Crystal & Symmetry & Case & Theory & V/N [Å³/atom] \\
\hline
Zn$_2$Mg$_2$OF$_6$ & Pmmn & - & DFT-PBEsol & 10.6 \\
SnTiCaSrO$_6$ & I$\bar{4}$ & -1.5% biaxial strain parallel to (100) & rigid-ion Morse (force field) & 12.1 \\